{"formula": "Si0.5Ge0.5(100)-(2×1), with one H on each dimer atom", "case": "AsH3 adsorbed, 1.22 nm² cell", "xc": "rev-vdW-DF2//r2SCAN+rVV10", "remark": "not checked against measurements; one random arrangement of the alloy", "molecular adsorption energy (negative if bound) [eV]": -0.21}
{"formula": "amorphous Al₂O₃ film surface with an areal OH density of 7.2/nm²", "case": "bis(cyclopentadienyl)dihydridomolybdenum adsorbed on a full inhibitor layer of aniline (bound by aniline + OH* → C6H6N* + H2O; 4.5 per nm²), 1.11 nm² cell", "xc": "HSE06-D3(BJ)//r2SCAN+rVV10", "remark": "not checked against measurements; one patch of a glass that a learned potential made; the slab has a lower form", "molecular adsorption energy (negative if bound) [eV]": -0.55}
{"formula": "amorphous SiO2 with 4.1 OH per nm²", "case": "HfCl4 adsorbed on a full inhibitor layer of butanoic acid (bound by nPrCOOH + OH* → C4H7O2* + H2O; 3.4 per nm²), 1.45 nm² cell", "xc": "optB88-vdW//r2SCAN+rVV10", "remark": "not checked against measurements; one patch of a glass that a learned potential made; the slab has a lower form", "molecular adsorption energy (negative if bound) [eV]": -1.67}
{"formula": "Ru(0001) (clean surface)", "case": "trimethylaluminium adsorbed on a full inhibitor layer of butanethiol (bound by BuSH → C4H9S* + ½ H2; 5.7 per nm²), 1.57 nm² cell", "xc": "optB88-vdW//r2SCAN+rVV10", "remark": "not checked against measurements", "molecular adsorption energy (negative if bound) [eV]": -0.51}
{"formula": "bare noncrystalline HfO₂", "case": "MoO2Cl2 adsorbed on a full inhibitor layer of butanethiol (bound by BuSH → C4H9S* + H*; 0.8 per nm²), 1.19 nm² cell", "xc": "rev-vdW-DF2//r2SCAN+rVV10", "remark": "not checked against measurements; one patch of a glass that a learned potential made", "molecular adsorption energy (negative if bound) [eV]": -2.09}
{"formula": "F-terminated TiN(111) (a full F monolayer on the sites of the next N layer)", "case": "aniline adsorbed, 0.93 nm² cell", "xc": "RPBE//r2SCAN+rVV10", "remark": "not checked against measurements", "molecular adsorption energy (negative if bound) [eV]": 0.34}
{"formula": "W(110) (clean surface)", "case": "butyl(dimethylamino)dimethylsilane adsorbed, 1.13 nm² cell", "xc": "RPBE//r2SCAN+rVV10", "remark": "not checked against measurements; crowded by its periodic images", "molecular adsorption energy (negative if bound) [eV]": 0.74}
{"formula": "hydroxylated monoclinic ZrO₂ (-111) surface with a bridging OH density of 4.5 nm⁻²", "case": "HfCl4 adsorbed on a full inhibitor layer of butylphosphonic acid (bound by BuPO3H2 + OH* → PC4H10O3* + H2O; 4.5 per nm²), less one molecule per cell,, 1.33 nm² cell", "xc": "ωB97M-V//r2SCAN+rVV10", "remark": "not checked against measurements; a better pose may have been missed; includes a rearrangement of the surface; the reference layer relaxed to a lower form", "molecular adsorption energy (negative if bound) [eV]": -0.52}
{"formula": "Cu(100), with half a layer of Cl in fourfold hollows (c(2×2))", "case": "H2 adsorbed, 1.01 nm² cell", "xc": "rev-vdW-DF2//r2SCAN+rVV10", "remark": "not checked against measurements", "molecular adsorption energy (negative if bound) [eV]": -0.05}
{"formula": "a-Si₃N₄ with 4.3 F/nm² and 4.3 NH/nm²", "case": "(cyclopentadienyl)tris(dimethylamido)hafnium adsorbed, 1.16 nm² cell", "xc": "optB88-vdW//r2SCAN+rVV10", "remark": "not checked against measurements; one patch of a glass that a learned potential made; the adsorbed molecule has a nearly broken bond; the slab has a lower form", "molecular adsorption energy (negative if bound) [eV]": -1.23}
{"formula": "amorphous TiO₂ film surface with an areal OH density of 4.1/nm²", "case": "HfCl4 adsorbed on a full inhibitor layer of acetic acid (bound by AcOH + OH* → C2H3O2* + H2O; 4.1 per nm²), less one molecule per cell,, 1.46 nm² cell", "xc": "optB88-vdW//r2SCAN+rVV10", "remark": "not checked against measurements; one patch of a glass that a learned potential made", "molecular adsorption energy (negative if bound) [eV]": -1.19}
{"formula": "amorphous Ta₂O₅ film surface with an areal OH density of 4.7/nm²", "case": "methoxo(methyl)bis(methylcyclopentadienyl)hafnium adsorbed, 1.27 nm² cell", "xc": "optB88-vdW//r2SCAN+rVV10", "remark": "not checked against measurements; one patch of a glass that a learned potential made; the adsorbed molecule has a nearly broken bond; the slab has a lower form", "molecular adsorption energy (negative if bound) [eV]": -2.05}
{"formula": "bare Mo(110)", "case": "tricarbonyl(cycloheptatriene)molybdenum adsorbed on a full inhibitor layer of pyridine (bound by pyridine → C5H4N* + ½ H2; 4.6 per nm²), less one molecule per cell,, 1.54 nm² cell", "xc": "r2SCAN+rVV10", "remark": "not checked against measurements", "molecular adsorption energy (negative if bound) [eV]": -0.84}
{"formula": "H–Si(110) (every top-layer Si singly H-terminated)", "case": "AsH3 adsorbed, 1.25 nm² cell", "xc": "rev-vdW-DF2//r2SCAN+rVV10", "remark": "not checked against measurements", "molecular adsorption energy (negative if bound) [eV]": -0.15}
{"formula": "bare C54-TiSi2(001)", "case": "tricarbonyl(trimethylenemethane)ruthenium adsorbed on a full inhibitor layer of pyridine (bound by pyridine → C5H4N* + H*; 3.8 per nm²), 1.57 nm² cell", "xc": "optB88-vdW//r2SCAN+rVV10", "remark": "not checked against measurements; the slab has a lower form", "molecular adsorption energy (negative if bound) [eV]": -0.82}